Simulation summary

compound & system & functional & remark & σ$_{max}$ (total electron-impact ionization) [Å²] \\
\hline
gaseous BMeEt & name: ethyl(methyl)boron & binary-encounter-Bethe (BEB) theory on G0W0 levels//ωB97X-D3(BJ) & this method missed its lab check & 11.6 \\